{"compound": "reaction Ru(tmm)(CO)3* → Ru(tmm)(CO)2* + CO* on Ru(0001) precovered with 1.9 tmm per nm²", "system": "1.59 nm² cell, tmm: trimethylenemethane", "method": "RPBE//rev-vdW-DF2", "remark": "the clean surface's value is doubtful", "energy of the transition state less that on the clean surface, both relative to the gas [eV]": 0.65}